Computed values

- Fe6CoPt2Ni [P4mm], at 7.5 GPa: DFT (PBEsol) density of states within about 0.2 eV of the Fermi level 0.890 states/eV per atom, spin polarisation near the Fermi level -38.43 %, largest spin moment on one atom 2.847 μB
- Ga3PdPt2YCa2 [Amm2], P = 3 GPa: r2SCAN meta-GGA density of states within about 0.2 eV of the Fermi level 0.487 states/eV per atom